First-principles data

Q: What does r²SCAN+D3(BJ) give for AlInSe4 (C2/m)?
A: The mean distance from In to its 5 nearest neighbours is 2.697 Å and the mean distance from Al to its 5 nearest neighbours is 2.554 Å.